With r2SCAN, we obtain for SnO2 (stannic oxide) [I4/m] (shear strain of +2.25% between the [100] and [001] directions) an energy relative to the unstrained cell of 1.540 meV/atom and a shear stress of 1.434 GPa. Calculations on LaScO2Se [Cmcm] (uniaxial strain ε = +3.6% along [100]) with PBEsol yield a volume of 17.8 Å³/atom. With MACE-MPA-0 (machine-learned potential), we obtain for CoAl2 [Fddd] a bulk modulus of 125 GPa. With r2SCAN, we obtain for SrRhIrGe2 [I-4m2] (biaxial ε∥ = +0.5%, (110) plane) a strain normal to the (110) plane of -0.230 %. With HSE06, we obtain for Pb3Zn2Te5 [R-3m] a calculated band gap of 0.00 eV. With OFR2, we obtain for VNi5Cu2 [I4/mmm] (+1.2% biaxial strain in the (001) plane) a density of states within about 0.2 eV of the Fermi level of 0.694 states/eV per atom. Calculations on TaMo3S2Se4Te2 [P3m1] with rev-vdW-DF2 yield a density of states within about 0.4 eV of the Fermi level of 0.283 states/eV per atom. With LDA, we obtain for KInF3 [R3] an energy of formation of -2.63 eV/atom. Calculations on Ba2IrAu [R3m] with SCAN yield a density of states within about 0.2 eV of the Fermi level of 0.686 states/eV per atom and a mean Fermi velocity of 2.362 10⁵ m/s. With PBEsol, we obtain for Sc5Ag4In [P4/mmm] (+2.25% (001) biaxial strain, out-of-plane dimension fixed) a density of states within about 0.2 eV of the Fermi level of 0.887 states/eV per atom, an energy relative to the unstrained cell of 11.10 meV/atom and a mean in-plane stress, positive in tension of 3.909 GPa. Calculations on Zn3SnHg2S6 [P1] with r2SCAN yield an energy of formation of -0.56 eV/atom. With AM05, we obtain for MoRh8 [I4/mmm] a density of states within about 0.2 eV of the Fermi level of 1.016 states/eV per atom. Calculations on ordered In0.5Ga0.5S [P3m1] (in the InGaSe2 lattice) with rev-vdW-DF2 yield a bulk modulus of 11 GPa. Calculations on ICl3 (iodine trichloride) [P-1] with r²SCAN+rVV10 yield a hole mass (harmonic mean over directions) of 2.322 m_e. With r2SCAN, we obtain for Hf2Nb3Te4 [Cm] (shear strain of +3.6% between the [001] and [010] directions) a mean distance to the nearest neighbour of 2.845 Å, a shortest distance from Nb to its first shell of neighbours of 2.826 Å and a longest distance from Nb to its first shell of neighbours of 3.068 Å. With PBEsol, we obtain for MnRu2Sb [Fm-3m] an orbital moment of the most magnetic element of 0.035 μB.